SiMe3Cl adsorbed on hydroxylated α-Al2O3(0001), with 15.3 bridging OH per nm² (0.73 intact molecules per nm²) was studied in r2SCAN+rVV10, where its energy cost of deforming the surface to its adsorbed geometry equals 0.02 eV, its molecular deformation energy on adsorption equals 0.02 eV, its adsorbate-slab interaction energy, excluding deformation energies equals -0.58 eV and its nonlocal dispersion contribution to the adsorption energy equals -0.30 eV.
N2O on a-Si3N4 with 4.3 NH2 and 4.3 NH per nm² (0.86 intact molecules per nm²) was studied in r2SCAN+rVV10 (remark: one small patch, and a learned potential made the glass; the surface is metastable, as it has a lower form), where its energy cost of deforming the surface to its adsorbed geometry equals 0.02 eV, its molecular deformation energy on adsorption equals 0.00 eV, its adsorbate-slab interaction energy, excluding deformation energies equals -0.41 eV, its nonlocal dispersion contribution to the adsorption energy equals -0.18 eV, its adsorption-induced change in zero-point energy equals 0.02 eV and its highest-frequency harmonic mode of the adsorbate equals 2351 cm-1.
Within r2SCAN+rVV10, SiH2Br2 on the (101) face of low-cristobalite SiO2 bearing 4.9 single silanol groups per nm² (0.61 intact molecules per nm²) is found to have an energy cost of deforming the surface to its adsorbed geometry of 0.06 eV, a molecular deformation energy on adsorption of 0.01 eV, an adsorbate-slab interaction energy, excluding deformation energies of -0.53 eV, a nonlocal dispersion contribution to the adsorption energy of -0.26 eV, an adsorption-induced change in zero-point energy of 0.01 eV and a highest-frequency harmonic mode of the adsorbate of 2293 cm-1.
Within r2SCAN+rVV10, W(CO)6 on Ru(0001)-(1×1)-H with H in fcc hollow sites (0.99 intact molecules per nm²) is found to have an energy cost of deforming the surface to its adsorbed geometry of 0.00 eV, a molecular deformation energy on adsorption of 0.01 eV, an adsorbate-slab interaction energy, excluding deformation energies of -0.49 eV and a nonlocal dispersion contribution to the adsorption energy of -0.42 eV.
Within r2SCAN+rVV10, atomic F adsorbed on Ge(100)-(2×1), with one OH and one H on each dimer, and every OH on the same side of the row (coverage 0.78 per nm²) (remark: a bond of the surface opens) is found to have an energy cost of deforming the surface to its adsorbed geometry of 1.50 eV, an adsorbate-slab interaction energy, excluding deformation energies of -4.90 eV, a nonlocal dispersion contribution to the adsorption energy of -0.07 eV, an adsorption-induced change in zero-point energy of 0.05 eV and a highest-frequency harmonic mode of the adsorbate of 563 cm-1.
GaMe3 adsorbed on amorphous InGaZnO4 with 6.9 OH per nm² (0.86 intact molecules per nm²) was studied in r2SCAN+rVV10 (remark: one small patch, and a learned potential made the glass; the surface is metastable, as it has a lower form; at best metastable, as a reacted form is lower in r2SCAN+rVV10), where its energy cost of deforming the surface to its adsorbed geometry equals 0.17 eV, its molecular deformation energy on adsorption equals 0.22 eV, its adsorbate-slab interaction energy, excluding deformation energies equals -1.70 eV and its nonlocal dispersion contribution to the adsorption energy equals -0.30 eV.
Within r2SCAN+rVV10, O3 adsorbed on fluorinated monoclinic HfO2(-111), with 18.3 F per nm² (coverage 0.76 per nm², intact) (remark: the surface is metastable, as it has a lower form) is found to have an energy cost of deforming the surface to its adsorbed geometry of 0.17 eV, a molecular deformation energy on adsorption of 0.01 eV, an adsorbate-slab interaction energy, excluding deformation energies of -0.70 eV, a nonlocal dispersion contribution to the adsorption energy of -0.23 eV, an adsorption-induced change in zero-point energy of 0.05 eV and a highest-frequency harmonic mode of the adsorbate of 1268 cm-1.
Within r2SCAN+rVV10, TiCp2Me2 adsorbed on bare Cu(111) (1.14 intact molecules per nm²) is found to have an energy cost of deforming the surface to its adsorbed geometry of 0.02 eV, a molecular deformation energy on adsorption of 0.07 eV, an adsorbate-slab interaction energy, excluding deformation energies of -1.04 eV and a nonlocal dispersion contribution to the adsorption energy of -0.65 eV.